DFT results

initially clean m-HfO<sub>2</sub>(-111) with substitutional S_O at an areal density of 10.7 nm⁻², 1.31 nm² slab cell | r2SCAN+rVV10 (remark: a rebuilt layer, which a real surface needn't reach) | broken back-bond count per simulation cell 4